Mo in Im-3m, O trapped at a vacancy
functional: r²SCAN
remark: not checked against measurements
base-10 logarithm of the number of vacancies per host atom needed to bind half of the oxygen atoms at 100 °C: -36.2
base-10 logarithm of the number of vacancies per host atom needed to bind half of the oxygen atoms at 400 °C: -19.7
base-10 logarithm of the number of vacancies per host atom needed to bind half of the oxygen atoms at 800 °C: -12.1